Calculated properties

r²SCAN+rVV10 gives C$_3$H$_4$N$_4$Na$_2$O$_7$ (C2/c, #15) an average volume of sodium atoms by Bader partitioning of 8.4 Å³, an average volume of carbon atoms by Bader partitioning of 7.2 Å³, an average volume of oxygen atoms by Bader partitioning of 16.8 Å³, an average volume of nitrogen atoms by Bader partitioning of 10.0 Å³ and an average volume of hydrogen atoms by Bader partitioning of 1.9 Å³. r²SCAN+rVV10 predicts that Ag$_2$Br$_2$ClRb (P2$_1$/m, #11) has an average volume of rubidium atoms by Bader partitioning of 29.1 Å³, an average volume of silver atoms by Bader partitioning of 20.4 Å³, an average volume of bromine atoms by Bader partitioning of 35.1 Å³ and an average volume of chlorine atoms by Bader partitioning of 31.8 Å³. r2SCAN meta-GGA gives Fe2Sb3As (Pm) an average volume of iron atoms by Bader partitioning of 12.8 Å³, an average volume of antimony atoms by Bader partitioning of 24.1 Å³ and an average volume of arsenic atoms by Bader partitioning of 21.3 Å³. r²SCAN+U+rVV10 gives NaMnBr5 (P-1) an average volume of sodium atoms by Bader partitioning of 10.2 Å³, an average volume of manganese atoms by Bader partitioning of 10.3 Å³ and an average volume of bromine atoms by Bader partitioning of 34.4 Å³. r2SCAN meta-GGA predicts that RhZn3 (Pmmn) has an average volume of rhodium atoms by Bader partitioning of 17.6 Å³ and an average volume of zinc atoms by Bader partitioning of 12.1 Å³. r2SCAN meta-GGA gives AuZn12Ga6 (R-3) an average volume of gold atoms by Bader partitioning of 24.4 Å³, an average volume of zinc atoms by Bader partitioning of 15.9 Å³ and an average volume of gallium atoms by Bader partitioning of 18.1 Å³. r²SCAN+rVV10 gives Mg7Bi3N2 (Cmmm) an average volume of magnesium atoms by Bader partitioning of 6.4 Å³, an average volume of bismuth atoms by Bader partitioning of 48.8 Å³ and an average volume of nitrogen atoms by Bader partitioning of 20.8 Å³. r2SCAN meta-GGA predicts that AlTiV (P6$_3$/mmc, #194) has an average volume of titanium atoms by Bader partitioning of 12.3 Å³, an average volume of vanadium atoms by Bader partitioning of 16.6 Å³ and an average volume of aluminum atoms by Bader partitioning of 17.8 Å³. r²SCAN+rVV10 predicts that C12H8Br2O4S2 (C2/c) has an average volume of carbon atoms by Bader partitioning of 8.5 Å³, an average volume of hydrogen atoms by Bader partitioning of 6.6 Å³, an average volume of oxygen atoms by Bader partitioning of 14.3 Å³, an average volume of sulfur atoms by Bader partitioning of 24.0 Å³ and an average volume of bromine atoms by Bader partitioning of 32.9 Å³. r²SCAN+rVV10 predicts that C$_6$H$_6$Cl$_2$CuN$_4$ (P2$_1$, #4) has an average volume of copper atoms by Bader partitioning of 11.1 Å³, an average volume of carbon atoms by Bader partitioning of 9.0 Å³, an average volume of nitrogen atoms by Bader partitioning of 12.8 Å³, an average volume of hydrogen atoms by Bader partitioning of 4.9 Å³ and an average volume of chlorine atoms by Bader partitioning of 30.4 Å³. r2SCAN meta-GGA gives CoInCr4Se8 (F-43m) an average volume of cobalt atoms by Bader partitioning of 15.4 Å³, an average volume of indium atoms by Bader partitioning of 20.8 Å³, an average volume of chromium atoms by Bader partitioning of 10.9 Å³ and an average volume of selenium atoms by Bader partitioning of 27.8 Å³. r²SCAN+U+rVV10 gives CsTlWCl6 (P312) an average volume of cesium atoms by Bader partitioning of 39.0 Å³, an average volume of thallium atoms by Bader partitioning of 33.0 Å³, an average volume of tungsten atoms by Bader partitioning of 13.0 Å³ and an average volume of chlorine atoms by Bader partitioning of 33.1 Å³.